Computed values

At the PBE0-D3(BJ)/SMD//B3LYP-D4 level, Si-Si bond cleavage in SiH2(SiH3)-SiH3 (a cluster model of silicon) by HF in aqueous solution (with 6 extra explicit water molecules and 1 M etchant, via a direct route with no adduct, other than the lowest route identified) (remark: this method missed its lab check) shows an overall free-energy barrier ΔG‡ (25 °C, largest climb from the reactants or any earlier minimum) of 114.6 kJ mol⁻¹. According to rev-vdW-DF2, the band of the antisymmetric Si-N stretch of NH bonded to two Si (one mode per cell) at the reacting site before the step N-H* + Si(nPr)Cl3 → N-Si(nPr)Cl2* + HCl on (0001)-oriented β-Si3N4 with 6.0 NH2 and 6.0 NH surface species per nm² (1.5 nm² per periodic cell) (remark: not checked against measurements; less sure, as it couples to atoms that were held) has an IIR per cell (E ⊥ surface) of 2.7 km/mol. According to LAK on r2SCAN geometries, an H atom (of a hydroxyl; nearest O at 0.984 and 1.83 Å; its O has Ga at 1.89 Å (which has 5 O), Ga at 1.94 Å (4 O)) at an O vacancy holding two H (charge +2; as one H on metal and a hydroxyl; the missing O was bonded to 3 Ga; nearest metals Ga at 2.0 Å, Ga at 2.1 Å, Ga at 2.3 Å, Ga at 2.8 Å and Ga at 3.1 Å) in amorphous InGaO_x (In/Ga = 1/2) (remark: such values missed their lab check, which had only other elements; a learned potential made the glass) has a NQCC C_Q for ²H of 0.235 MHz and a quadrupole asymmetry parameter η of 0.11. According to HSE06 on r2SCAN geometries, an In atom (bonded to 5 O at 2.10 to 2.17 Å) in amorphous In-Ga-Zn oxide (In:Ga:Zn = 3:2:1) (defect-free, quenched sample 4) (remark: such values missed their lab check, which had only other elements; a learned potential made the glass) has a C_Q (e²qQ/h) of ¹¹⁵In of 264 MHz. According to PBEsol on HSE06 geometries, interstitial Ru in wurtzite GaN (P63mc) (charge +1, spin 1/2, about Cs symmetry, nucleus: Ru with 6 N at 2.21 to 2.50 Å and 6 Ga at 2.28 to 2.69 Å, part of the defect and with the most spin) (remark: not checked against measurements; this charge is never the stable one) has a CQ(¹⁰¹Ru) of -91.6 MHz. According to r2SCAN+rVV10//rev-vdW-DF2, the reaction Pt(CH3)2(CO)2(g) + 3 O3(g) → Pt(s) + 5/2 CO2(g) + 3 O2(g) + 3/2 CH4(g) (remark: this method missed its lab check, putting depositions too far uphill) has an electronic contribution to the reaction energy of -14.06 eV, a reaction free energy ΔG(T = 200 °C, pi = 1 bar for each gas) of -15.62 eV, a reaction free energy ΔG(T = 300 °C, pi = 1 bar for each gas) of -15.95 eV and a reaction free energy ΔG(T = 400 °C, pi = 1 bar for each gas) of -16.28 eV. According to B2GP-PLYP-D3(BJ)//ωB97X-D3(BJ), the gas-phase dissociative ionization e⁻ + Pd(NH2)(acac) → Pd(acac)⁺ + NH2 + 2 e⁻ (acac: acetylacetonato) (remark: not checked against measurements) has a thermodynamic energy threshold E_thr at 0 K of 9.72 eV. According to DD-PBE0 on HSE06 geometries, the Ga(Al)–Cu(i) center in corundum (aluminum(III) oxide) (charge +2, spin 1/2, about C1 symmetry, nucleus: Al with 6 O at 1.81 to 2.00 Å and 1 Cu at 2.24 Å, 2.24 Å from the atom with the most spin) has a quadrupole coupling constant CQ(²⁷Al) of -1.62 MHz and a ∫(ρ↑ − ρ↓) dV over the atom's Voronoi cell of -0.004 electrons. At the DFT-HSE06 level, a Si vacancy near the interface of nitrided SiO2 on the polar faces of 4H-SiC (1.3 Å into the 4H-SiC from interface 2, the C face, (000-1), of 4H-SiC against nitrided SiO2, at a site bonded to 2 C + 2 N) (remark: one site in one model) shows a total spin magnetic moment (q = -1) of 1 μ_B, a shortest interatomic distance across the vacant site, N-C, for charge state q = -1 of 1.45 angstrom and a max. Hirshfeld spin per atom (C, q = -1) of 0.47 μ_B. According to DD-r2SCAN + one-dimensional multiphonon theory with HSE06 coupling, N(O) in anatase titanium(IV) oxide (spin state with total moment 1 μB for defect charge 0 and 0 μB for defect charge -1) (remark: one charge is never the lowest (negative U); other routes probably dominate; depends on where the coupling is taken; such values missed their lab check badly, and real capture can be far faster) has an electron trapping cross-section at room temperature, direct multiphonon mechanism, trap charge 0 before capture of 1.7e-19 cm². At the rev-vdW-DF2 with HSE06 band edges level, Pb(Ga) in cubic gallium(III) antimonide (μi = μi(pure element) for every species) (remark: an unsure finite-size correction; not checked against measurements) shows a formation energy with the Fermi level at midgap of 1.39 eV and a defect charge state q (EF at midgap) of 1 e. According to RPBE//rev-vdW-DF2, the reaction Mo(NH)(PF3)4* → Mo(NH)(PF3)3* + PF3* on Mo/N-terminated β-Mo2N(001) (remark: this method puts whole depositions too far uphill; a bond is so stretched that an adsorbate may be little more than its pieces) has a ΔE of reaction with adsorbates at infinite separation of -0.74 eV.